First-principles data

According to r2SCAN, a Zn atom (bonded to 4 O; 2.80 Å from the defect) at an O vacancy holding two H (charge +2; as one H on metal and a hydroxyl; the missing O was bonded to 3 In and 1 Zn; nearest metals Zn at 1.7 Å, In at 2.2 Å, In at 2.3 Å, In at 2.5 Å and Zn at 3.0 Å) in a-InGaZnO₄ (remark: not checked against measurements; a learned potential made the glass; without the cell's charged background, about 0.2 eV higher per unit of positive charge; with the core hole its sign may differ) has a Zn 1s binding energy shift without final-state effects, relative to the Zn average in the defect-free film of -0.23 eV and an initial-state ΔBE(Zn 1s) vs. the same atom without the defect of 0.06 eV.
According to optB88-vdW//r2SCAN+rVV10, the reaction tBuCOOH → C5H9O* + O* + H* (in which further bonds part too; tBuCOOH = pivalic acid) on bare Mo(110) surface (in-plane cell area 1.12 nm²) (remark: not checked against measurements; other bonds change too) has an adsorbed-product state energy with respect to the isolated reactants of -4.30 eV.
According to optB88-vdW//rev-vdW-DF2, Al(CH3CH(CH3)O) adsorbed on Al-terminated γ-TiAl(110) (remark: the same calculation in rev-vdW-DF2 missed its lab check) has a formation energy relative to Al(s), CH₄(g), H₂O(g) and H₂(g) of 0.29 eV.
At the r2SCAN+rVV10 level, acetylacetone (enol) adsorbed on fluorinated rutile SnO2(110), with 4.7 terminal F and 4.7 bridging F per nm² (coverage 0.78 per nm², intact) (remark: not checked against measurements; depends on the slab's thickness) shows an adsorption energy E_ads (negative = exothermic) of -1.02 eV.
At the binary-encounter-Bethe (BEB) theory on Hartree-Fock orbitals with an ωB97M-V threshold level, gaseous SiMe3Br (name: bromotrimethylsilane) (remark: not checked against measurements) shows a Maxwellian electron-impact ionization rate coefficient at T_e = 2 eV of 3.9e-16 m³/s, a Maxwellian electron-impact ionization rate coefficient at T_e = 3 eV of 3.3e-15 m³/s, a Maxwellian electron-impact ionization rate coefficient at T_e = 5 eV of 2.2e-14 m³/s and a Maxwellian electron-impact ionization rate coefficient at T_e = 10 eV of 1.1e-13 m³/s.
According to LDA, beryllium-doped anatase TiO₂ (8 f.u. cell, 1 Ti → Be, 1 additional Be inserted interstitially) (space group P1, lowest-energy configuration sampled, fully relaxed at zero pressure, a ≤ b in the parent anatase frame, single domain, strain held fixed, 0 K) (remark: the same calculation in r2SCAN+rVV10 missed its lab check; the cell is polar, so this may be a frozen ferroelectric's response) has a dielectric constant along b between fields of ±1 MV/cm of 49.0, an induced polarization ΔP_b at 1 MV/cm (E ∥ b, polarity with the weaker response) of 4.14 μC/cm2, a dielectric energy density at 1 MV/cm applied in the less easily polarised sense of the b axis of 2.05 J/cm³, a b-axis polarization induced by a 1 MV/cm field of the softer polarity of 4.35 μC/cm2 and a stored energy density at 1 MV/cm along the b axis for the softer field polarity of 2.19 J/cm³.
According to HSE06-D3(BJ)//r2SCAN+rVV10, the reaction O-H* + MoOCl4 → O-MoOCl3* + HCl on a-Si₂N₂O with mixed termination (1.7 NH₂ + 3.4 OH + 3.4 NH per nm²) (in-plane cell area 1.18 nm²) (remark: r2SCAN+rVV10 missed its lab check on barriers; its edge-sharing tetrahedra may be unusually reactive; one patch of a glass that a learned potential made; the slab has a lower form) has an activation energy E_a referenced to the adsorbed state of 0.49 eV and a transition-state energy relative to the separated reactants of -0.76 eV.
According to TASK on r2SCAN geometries, the (111) CTB in Ge in Fd-3m, no. 227 (in-plane biaxial strain of −2% (negative = compressive), periodic array with 36 Å spacing) (remark: not checked against measurements) has a calculated reference band gap, defect-free bulk of 0.741 eV.
According to r2SCAN on HSE06 geometries, silicon-site yttrium (YSi) in β-Si₃N₄ (charge +1, spin 1, about Cs symmetry, nucleus: N with 3 Si at 1.74 to 1.78 Å, 2.78 Å from the atom with the most spin, mean of 2 alike) has a ¹⁴N quadrupole coupling constant e²qQ/h of -1.26 MHz and a site spin magnetisation (Voronoi-cell integration) of 0.118 electrons.
According to r2SCAN+rVV10//rev-vdW-DF2, the reaction Ta(N(CH3)2)(NH2)* → Ta(N(CH3)2)(NH)* + H* on N-terminated ε-TaN(10-11) (remark: the same calculation in rev-vdW-DF2 missed its lab check) has an activation energy from the adsorbed reactant of 0.83 eV.
According to r2SCAN+rVV10, polar Pca2₁ HfO₂ containing Cr on 12.5% of cation sites together with compensating O-site vacancies on 3.12% of O sites (cell and ions relaxed to zero stress, single Hf₂₈Cr₄O₆₂ SQS cell, single-domain state, 1 along the long axis, 3 along P measured from the fluorite phase) (remark: not checked against measurements) has an elastic stiffness constant C11 of 370 GPa, an elastic stiffness constant C22 of 386 GPa, an elastic stiffness constant C33 of 394 GPa, an elastic stiffness constant C23 of 136 GPa, an elastic stiffness constant C13 of 117 GPa and an elastic stiffness constant C12 of 149 GPa.
At the scalar-relativistic Hartree-Fock level, an isolated neutral Fe–Br atom pair (lowest state found, referenced to the free atoms) (remark: not checked against measurements) shows an E_int at R = 0.6 Å of 834.3 eV, an E_int at R = 0.7 Å of 492.8 eV, an E_int at R = 0.8 Å of 296.5 eV, an E_int at R = 0.9 Å of 181.1 eV, an E_int at R = 1 Å of 113.9 eV and an E_int at R = 1.1 Å of 72.89 eV.
At the r2SCAN level, a Si dangling bond, Si_3 backbonds, near the SiO₂/Si₀.₇₅Ge₀.₂₅(001) interface with Si₀.₇₅Ge₀.₂₅ pseudomorphic to Si (0.8 Å into the Si0.75Ge0.25 from interface 2, total charge 0, reaction: Si• + NH3 → Si-NH2 + H) (remark: one path at one site in one model; the bonds that change differ from those named; the released atom ends up bonded, not free; not checked against measurements) shows a saddle-point energy relative to the neutral dangling bond and NH₃ at infinite separation of 1.16 eV.
According to rev-vdW-DF2 with spin-orbit coupling, a single HfSe₂ sheet placed on a single polar sheet of CuInP₂Se₆ (HfSe₂(√3×√3)/polar layer(1×1), interlayer twist 30°, polar layer strained to commensurability, its Cu-free face at the interface, its dipole away from the interface) (remark: not checked against measurements) has a valence band maximum relative to the vacuum above (at Γ in the supercell's folded zone) of -5.492 eV, a fraction of the VBM state localized on layer 1 from the bottom of 0.00 %, a fraction of the VBM state localized on layer 2 from the bottom of 100 %, a conduction band minimum relative to the vacuum above (at M in the supercell's folded zone) of -5.188 eV, a contribution of layer 1 from the bottom to the conduction band minimum of 3 % and a contribution of layer 2 from the bottom to the conduction band minimum of 97 %.
At the rev-vdW-DF2 level, Ti(NH₂)Cl₂* → TiCl₂* + NH₂* on N/Ti-terminated TiN(100) (remark: this method missed its lab check) shows an activation energy from the adsorbed reactant of 1.34 eV.
At the detailed balance with unit sticking on RPBE//rev-vdW-DF2 level, TiI3 adsorbed on Si-terminated C54-TiSi2(111) (remark: the same calculation in rev-vdW-DF2 missed its lab check on binding energies) shows a log10(k_des/s⁻¹) at 200 °C of 4.8, a log10(k_des/s⁻¹) at 300 °C of 7.0 and a log10(k_des/s⁻¹) at 400 °C of 8.5.
According to LDA, the polar Pca2₁ phase of Hf₀.₅Zr₀.₅O₂ with 3.12 cat.% Ge and 3.12 cat.% Ti (fully relaxed Hf₁₅Zr₁₅GeTiO₆₄ supercell, one special quasi-random structure) (remark: not checked against measurements) has a unit-cell edge length a of 5.199 Å, a lattice parameter b of 4.977 Å and a cell length c of 5.002 Å.
According to B2GP-PLYP-D3(BJ)//ωB97X-D3(BJ), gaseous PhCHO (name: benzaldehyde) (remark: not checked against measurements) has a VEA of -0.01 eV and a negative-ion vertical detachment energy of 0.43 eV.
According to r2SCAN+rVV10, monoclinic (P21/c) Hf₀.₅Zr₀.₅O₂ with Al on 3.12% of cation sites and F on 1.56% of anion sites (fully relaxed Zr₁₆Hf₁₅AlO₆₃F supercell, one special quasi-random structure) (remark: not checked against measurements) has an energy referenced to the polar Pca21 structure of -36.7 meV per formula unit.
At the r2SCAN level, Si on Hf's site next to interstitial O in HfZrO4 in Pc (polar orthorhombic phase, Hf and Zr in alternate (001) planes, charge 0, C1 symmetry, local vibrational mode: the only one, mainly a stretch of O-O) (remark: the structure may be metastable in r2SCAN) shows a kinetic energy distribution (KED) fraction for the O atom in the defect of 0.53 and a mode kinetic energy fraction on O at 1.43 Å from the defect's O of 0.45.
According to HSE06 ΔSCF on r2SCAN+rVV10 geometries, a surface F atom (bonded to Al of the adsorbate; 1.2 Å below the adsorbate-free surface's top heavy atom) beside reacted AlMe2(OiPr) (turned into C5H13AlFO (with F from the slab, on Si)) on Si(100)-(2×1), with one F on each dimer atom (coverage 0.85 per nm²) (remark: its lab check passed, but had no case like this; other products may be lower) has an E_B(F 1s) (adsorbate-free surface E_vac = 0, calibrated to one experimental line) of 690.45 eV.
At the LAK on r2SCAN geometries level, an O atom (neighbours Ga at 1.82 Å (which has 4 O), Ga at 1.88 Å (4 O), Ga at 1.98 Å (5 O); 2.35 Å from the defect) at interstitial H (charge 0; as unbonded H; nearest metals Ga at 2.4 Å, Ga at 2.7 Å, Ga at 2.8 Å, Ga at 2.9 Å and Ga at 3.0 Å) in a-Ga₂O₃ (remark: a learned potential made the glass; this form is never the stable one in HSE06) shows an isotropic hyperfine interaction constant of the ¹⁷O nucleus of -44.9 MHz, a smallest-magnitude principal component of the oxygen-17 hyperfine interaction of -34.7 MHz, a ¹⁷O hyperfine coupling A_yy (intermediate-magnitude principal value) of -35.4 MHz and a principal value of A(¹⁷O) with the largest magnitude of -64.6 MHz.
At the HSE06 level, an interstitial carbon atom (Cᵢ) in α-Bi₂Te₃ (remark: a lower state may be missing; a charge may not be stable; this method missed its lab check) shows a highest stable charge state of 4 e.
At the RPBE//rev-vdW-DF2 level, layer of P adatoms on the Si-terminated (112) surface of tetragonal MoSi₂ (slab cell with a surface area of 1.24 nm²) (remark: not checked against measurements; the surface itself rearranges; lies above a mixture of thinner and denser layers in rev-vdW-DF2) shows an E_f per adsorbate at 9.7 nm⁻² (average, referenced to PH₃(g) and H₂(g)) of -0.22 eV.